Computed values

CsGdCdSe₃ (space group Cmcm) by r2SCAN+rVV10 => electron DOS effective mass 21 m_e, electron effective density of states (Nc) at 300 K 2.4e+21 cm⁻³, separation between the lowest conduction band and the next one of the same spin 0.00 eV, valence-band hole effective mass 0.94 m_e, hole density-of-states effective mass 1.4 m_e, valence-band effective DOS at 300 K 3.9e+19 cm⁻³
TlEr₂Cu₃S₅ (space group Cmcm) by r²SCAN => splitting of the top two valence bands 0.00 eV
CsTiGeI₆ (space group C2) by r2SCAN+U+rVV10 => hole effective mass mh* at 4° from [100] 0.96 m_e, valence-band hole effective mass at an angle of 4° to the reciprocal axis c* 3.8 m_e, b-axis hole effective mass 5.1 m_e
BaCaPd₈B₂ (space group P6/mmm) by r²SCAN => shear modulus of elasticity 47.5 GPa, Young's modulus 126 GPa, Poisson ratio (ν) 0.33, ρ_calc 8.73 g/cc, K 123 GPa, universal anisotropy index (5G_V/GR + KV/KR − 6) 0.19